DFT results

Task: estimate the r2SCAN result for CaMg3Zn4 (Pmma, no. 51).
Answer: plasma energy 5.68 eV, v_F,rms 7.82 ×10⁵ m/s, ρ_0 × λ 12.6 ×10⁻¹⁶ Ω m², minimum plasma energy ħω_p 5.35 eV, maximum plasma frequency 5.96 eV and product of bulk resistivity and mean free path (ρ_0λ) along the optimal axis 12.0 ×10⁻¹⁶ Ω m²

Task: estimate the r2SCAN result for ScTa3Mn8 (Cm, no. 8).
Answer: plasma energy 1.65 eV, v_F,rms 1.50 ×10⁵ m/s, ρ_0 × λ 29.8 ×10⁻¹⁶ Ω m², minimum plasma energy ħω_p 1.20 eV, maximum plasma frequency 2.05 eV and product of bulk resistivity and mean free path (ρ_0λ) along the optimal axis 20.9 ×10⁻¹⁶ Ω m²

Q: What does r2SCAN give for RhPt5In2 (Pbam, no. 55)?
A: The plasma energy is 4.48 eV, the v_F,rms is 3.79 ×10⁵ m/s, the ρ_0 × λ is 10.4 ×10⁻¹⁶ Ω m², the minimum plasma energy ħω_p is 4.33 eV, the maximum plasma frequency is 4.57 eV and the product of bulk resistivity and mean free path (ρ_0λ) along the optimal axis is 10.0 ×10⁻¹⁶ Ω m².

Q: What does r2SCAN give for Ni6GaTe2 (I4mm)?
A: The plasma energy is 2.76 eV, the v_F,rms is 2.90 ×10⁵ m/s, the ρ_0 × λ is 19.7 ×10⁻¹⁶ Ω m², the minimum plasma energy ħω_p is 1.67 eV, the maximum plasma frequency is 3.17 eV and the product of bulk resistivity and mean free path (ρ_0λ) along the optimal axis is 15.1 ×10⁻¹⁶ Ω m².

Task: estimate the r2SCAN result for YbPt (Pnma).
Answer: plasma energy 1.64 eV, v_F,rms 0.90 ×10⁵ m/s, ρ_0 × λ 26.6 ×10⁻¹⁶ Ω m², minimum plasma energy ħω_p 1.30 eV, maximum plasma frequency 1.89 eV and product of bulk resistivity and mean free path (ρ_0λ) along the optimal axis 22.1 ×10⁻¹⁶ Ω m²

Q: What does r2SCAN give for Co3Al2Si3 (P-1, no. 2)?
A: The plasma energy is 2.33 eV, the v_F,rms is 2.97 ×10⁵ m/s, the ρ_0 × λ is 33.4 ×10⁻¹⁶ Ω m², the minimum plasma energy ħω_p is 2.07 eV, the maximum plasma frequency is 2.66 eV and the product of bulk resistivity and mean free path (ρ_0λ) along the optimal axis is 26.5 ×10⁻¹⁶ Ω m².

Q: What does r2SCAN give for La2Ni4AgGe3 (P-4m2, no. 115)?
A: The plasma energy is 3.94 eV, the v_F,rms is 3.85 ×10⁵ m/s, the ρ_0 × λ is 13.2 ×10⁻¹⁶ Ω m², the minimum plasma energy ħω_p is 2.97 eV, the maximum plasma frequency is 4.34 eV and the product of bulk resistivity and mean free path (ρ_0λ) along the optimal axis is 11.0 ×10⁻¹⁶ Ω m².

Task: estimate the r2SCAN result for NiCu3 (P2/m, no. 10).
Answer: plasma energy 6.31 eV, v_F,rms 6.02 ×10⁵ m/s, ρ_0 × λ 7.66 ×10⁻¹⁶ Ω m², minimum plasma energy ħω_p 5.98 eV, maximum plasma frequency 6.51 eV and product of bulk resistivity and mean free path (ρ_0λ) along the optimal axis 6.55 ×10⁻¹⁶ Ω m²

Task: estimate the r2SCAN result for Nb3Mo2Ir (Cmmm, no. 65).
Answer: plasma energy 4.85 eV, v_F,rms 5.87 ×10⁵ m/s, ρ_0 × λ 13.0 ×10⁻¹⁶ Ω m², minimum plasma energy ħω_p 4.51 eV, maximum plasma frequency 5.03 eV and product of bulk resistivity and mean free path (ρ_0λ) along the optimal axis 11.8 ×10⁻¹⁶ Ω m²

Q: What does r2SCAN+rVV10 give for SrFeB (P4/nmm, no. 129)?
A: The plasma energy is 2.21 eV, the v_F,rms is 2.78 ×10⁵ m/s, the ρ_0 × λ is 30.5 ×10⁻¹⁶ Ω m², the minimum plasma energy ħω_p is 0.30 eV, the maximum plasma frequency is 2.70 eV and the product of bulk resistivity and mean free path (ρ_0λ) along the optimal axis is 20.5 ×10⁻¹⁶ Ω m².

Task: estimate the r2SCAN result for VPd5Au2 (Pbam, no. 55).
Answer: plasma energy 3.59 eV, v_F,rms 3.92 ×10⁵ m/s, ρ_0 × λ 17.5 ×10⁻¹⁶ Ω m², minimum plasma energy ħω_p 3.09 eV, maximum plasma frequency 4.30 eV and product of bulk resistivity and mean free path (ρ_0λ) along the optimal axis 13.3 ×10⁻¹⁶ Ω m²

Q: What does r2SCAN give for YHf2Zn9 (R-3m, no. 166)?
A: The plasma energy is 4.20 eV, the v_F,rms is 4.91 ×10⁵ m/s, the ρ_0 × λ is 14.9 ×10⁻¹⁶ Ω m², the minimum plasma energy ħω_p is 4.19 eV, the maximum plasma frequency is 4.22 eV and the product of bulk resistivity and mean free path (ρ_0λ) along the optimal axis is 14.9 ×10⁻¹⁶ Ω m².

Task: estimate the r2SCAN result for Ca2AgIn8 (P4/mmm, no. 123).
Answer: plasma energy 5.95 eV, v_F,rms 9.06 ×10⁵ m/s, ρ_0 × λ 13.3 ×10⁻¹⁶ Ω m², minimum plasma energy ħω_p 5.27 eV, maximum plasma frequency 6.26 eV and product of bulk resistivity and mean free path (ρ_0λ) along the optimal axis 12.5 ×10⁻¹⁶ Ω m²

Q: What does r2SCAN give for Pd2RhSe2 (Ibam, no. 72)?
A: The plasma energy is 3.32 eV, the v_F,rms is 4.40 ×10⁵ m/s, the ρ_0 × λ is 20.9 ×10⁻¹⁶ Ω m², the minimum plasma energy ħω_p is 3.22 eV, the maximum plasma frequency is 3.42 eV and the product of bulk resistivity and mean free path (ρ_0λ) along the optimal axis is 19.1 ×10⁻¹⁶ Ω m².

Q: What does r2SCAN give for Tb4Ir7Ge6 (Im-3m, no. 229)?
A: The plasma energy is 2.48 eV, the v_F,rms is 3.67 ×10⁵ m/s and the ρ_0 × λ is 32.1 ×10⁻¹⁶ Ω m².

Q: What does r2SCAN+rVV10 give for BaAu2BiSb (P4/nmm)?
A: The plasma energy is 4.18 eV, the v_F,rms is 6.92 ×10⁵ m/s, the ρ_0 × λ is 21.1 ×10⁻¹⁶ Ω m², the minimum plasma energy ħω_p is 2.40 eV, the maximum plasma frequency is 4.83 eV and the product of bulk resistivity and mean free path (ρ_0λ) along the optimal axis is 16.2 ×10⁻¹⁶ Ω m².

Task: estimate the r2SCAN result for Pd2Ag3 (P4/mmm).
Answer: plasma energy 6.03 eV, v_F,rms 10.2 ×10⁵ m/s, ρ_0 × λ 14.7 ×10⁻¹⁶ Ω m², minimum plasma energy ħω_p 5.95 eV, maximum plasma frequency 6.07 eV and product of bulk resistivity and mean free path (ρ_0λ) along the optimal axis 14.1 ×10⁻¹⁶ Ω m²

Q: What does r2SCAN give for LaCo2B2C (I4/mmm, no. 139)?
A: The plasma energy is 3.16 eV, the v_F,rms is 3.59 ×10⁵ m/s, the ρ_0 × λ is 18.8 ×10⁻¹⁶ Ω m², the minimum plasma energy ħω_p is 2.24 eV, the maximum plasma frequency is 3.53 eV and the product of bulk resistivity and mean free path (ρ_0λ) along the optimal axis is 14.4 ×10⁻¹⁶ Ω m².

Task: estimate the r2SCAN result for Ca6InGa (I4/mmm, no. 139).
Answer: plasma energy 4.13 eV, v_F,rms 5.61 ×10⁵ m/s, ρ_0 × λ 17.5 ×10⁻¹⁶ Ω m², minimum plasma energy ħω_p 3.92 eV, maximum plasma frequency 4.51 eV and product of bulk resistivity and mean free path (ρ_0λ) along the optimal axis 14.1 ×10⁻¹⁶ Ω m²

Task: estimate the r2SCAN+rVV10 result for La5RuTe4 (I4/m, no. 87).
Answer: plasma energy 1.51 eV, v_F,rms 1.76 ×10⁵ m/s, ρ_0 × λ 42.7 ×10⁻¹⁶ Ω m², minimum plasma energy ħω_p 0.91 eV, maximum plasma frequency 1.73 eV and product of bulk resistivity and mean free path (ρ_0λ) along the optimal axis 33.3 ×10⁻¹⁶ Ω m²

Q: What does r2SCAN give for TiTaNb (Fmm2, no. 42)?
A: The plasma energy is 5.25 eV, the v_F,rms is 3.70 ×10⁵ m/s, the ρ_0 × λ is 7.17 ×10⁻¹⁶ Ω m², the minimum plasma energy ħω_p is 4.39 eV, the maximum plasma frequency is 6.06 eV and the product of bulk resistivity and mean free path (ρ_0λ) along the optimal axis is 5.44 ×10⁻¹⁶ Ω m².

Q: What does r2SCAN give for Pd3Au2Sn8 (Cmmm, no. 65)?
A: The plasma energy is 5.51 eV, the v_F,rms is 7.68 ×10⁵ m/s, the ρ_0 × λ is 13.3 ×10⁻¹⁶ Ω m², the minimum plasma energy ħω_p is 5.41 eV, the maximum plasma frequency is 5.67 eV and the product of bulk resistivity and mean free path (ρ_0λ) along the optimal axis is 13.0 ×10⁻¹⁶ Ω m².

Task: estimate the r2SCAN result for MoCrP2 (Imm2).
Answer: plasma energy 2.55 eV, v_F,rms 2.90 ×10⁵ m/s, ρ_0 × λ 25.0 ×10⁻¹⁶ Ω m², minimum plasma energy ħω_p 0.79 eV, maximum plasma frequency 3.68 eV and product of bulk resistivity and mean free path (ρ_0λ) along the optimal axis 14.4 ×10⁻¹⁶ Ω m²

Q: What does r2SCAN give for YTh2B6C3 (P6/mmm, no. 191)?
A: The plasma energy is 4.48 eV, the v_F,rms is 6.47 ×10⁵ m/s, the ρ_0 × λ is 16.5 ×10⁻¹⁶ Ω m², the minimum plasma energy ħω_p is 4.46 eV, the maximum plasma frequency is 4.51 eV and the product of bulk resistivity and mean free path (ρ_0λ) along the optimal axis is 15.9 ×10⁻¹⁶ Ω m².

Q: What does r2SCAN give for MoMnIr2 (P4/mmm, no. 123)?
A: The plasma energy is 5.89 eV, the v_F,rms is 5.55 ×10⁵ m/s, the ρ_0 × λ is 8.75 ×10⁻¹⁶ Ω m², the minimum plasma energy ħω_p is 5.81 eV, the maximum plasma frequency is 6.03 eV and the product of bulk resistivity and mean free path (ρ_0λ) along the optimal axis is 8.72 ×10⁻¹⁶ Ω m².

Q: What does r2SCAN give for PtSi2 (Cmce, no. 64)?
A: The plasma energy is 4.35 eV, the v_F,rms is 7.15 ×10⁵ m/s, the ρ_0 × λ is 19.8 ×10⁻¹⁶ Ω m², the minimum plasma energy ħω_p is 3.45 eV, the maximum plasma frequency is 4.84 eV and the product of bulk resistivity and mean free path (ρ_0λ) along the optimal axis is 17.0 ×10⁻¹⁶ Ω m².

Task: estimate the r2SCAN result for Zn2Ga5Al5 (C2/m, no. 12).
Answer: plasma energy 8.37 eV, v_F,rms 11.6 ×10⁵ m/s, ρ_0 × λ 8.78 ×10⁻¹⁶ Ω m², minimum plasma energy ħω_p 7.30 eV, maximum plasma frequency 9.33 eV and product of bulk resistivity and mean free path (ρ_0λ) along the optimal axis 7.54 ×10⁻¹⁶ Ω m²

Q: What does r2SCAN+rVV10 give for Ni5PtTe12 (C2/m, no. 12)?
A: The plasma energy is 3.01 eV, the v_F,rms is 4.28 ×10⁵ m/s, the ρ_0 × λ is 25.5 ×10⁻¹⁶ Ω m², the minimum plasma energy ħω_p is 2.79 eV, the maximum plasma frequency is 3.17 eV and the product of bulk resistivity and mean free path (ρ_0λ) along the optimal axis is 23.6 ×10⁻¹⁶ Ω m².

Task: estimate the r2SCAN result for Hf2CuZn16 (R3m, no. 160).
Answer: plasma energy 3.97 eV, v_F,rms 6.49 ×10⁵ m/s, ρ_0 × λ 21.3 ×10⁻¹⁶ Ω m², minimum plasma energy ħω_p 3.91 eV, maximum plasma frequency 4.09 eV and product of bulk resistivity and mean free path (ρ_0λ) along the optimal axis 21.0 ×10⁻¹⁶ Ω m²

Q: What does r2SCAN give for MgHf2In3 (Cmmm, no. 65)?
A: The plasma energy is 4.42 eV, the v_F,rms is 6.98 ×10⁵ m/s, the ρ_0 × λ is 18.3 ×10⁻¹⁶ Ω m², the minimum plasma energy ħω_p is 3.93 eV, the maximum plasma frequency is 5.13 eV and the product of bulk resistivity and mean free path (ρ_0λ) along the optimal axis is 13.4 ×10⁻¹⁶ Ω m².

Task: estimate the r2SCAN result for Fe2RhPt2 (C2/m, no. 12).
Answer: plasma energy 4.76 eV, v_F,rms 4.59 ×10⁵ m/s, ρ_0 × λ 12.7 ×10⁻¹⁶ Ω m², minimum plasma energy ħω_p 4.57 eV, maximum plasma frequency 5.04 eV and product of bulk resistivity and mean free path (ρ_0λ) along the optimal axis 11.7 ×10⁻¹⁶ Ω m²

Task: estimate the r2SCAN result for Zr2NbC3 (Pnma).
Answer: plasma energy 4.47 eV, v_F,rms 6.19 ×10⁵ m/s, ρ_0 × λ 15.8 ×10⁻¹⁶ Ω m², minimum plasma energy ħω_p 4.21 eV, maximum plasma frequency 4.75 eV and product of bulk resistivity and mean free path (ρ_0λ) along the optimal axis 14.0 ×10⁻¹⁶ Ω m²